First-principles data

NaAg₃HfS₄ (space group #215) | HSE06 | computed minimum direct band gap: 3.011 eV
CdGeAl2O5 (space group P3m1) | HSE06 | computed minimum direct band gap: 2.996 eV
n = 3 Ruddlesden–Popper Sr₄Ti₃O₁₀, sheared by +3% between the [110] and [001] axes | HSE06 | computed minimum direct band gap: 3.640 eV | strain energy: 3.280 meV atom⁻¹ | tangential stress: 2.796 GPa
RbHg₂GaTe₄ (space group #23), using the RbHg₂InTe₄ cell parameters | HSE06 | computed minimum direct band gap: 2.022 eV
Li2TlGaSe4 (space group I-42m) | r2SCAN0 | computed minimum direct band gap: 2.400 eV
chalcopyrite copper aluminium ditelluride, -3% isotropic strain within the (001) plane | HSE06 | computed minimum direct band gap: 2.263 eV | hole effective mass mh* harmonically averaged over directions: 0.292 m_e | strain energy: 11.25 meV atom⁻¹ | mean in-plane stress (negative in compression): -2.261 GPa; vs expt.: unstrained CuAlTe2 (I-42d): band gap 2.06 eV (approximate)
C₄Cl₄S₃ (space group #2) | DD-RSH-CAM | computed minimum direct band gap: 4.005 eV
Mg₃Zn₃S₄Se₂ (space group #156), uniaxially strained by +2% along [11̄00], zero transverse strain | PBEsol | computed minimum direct band gap: 1.813 eV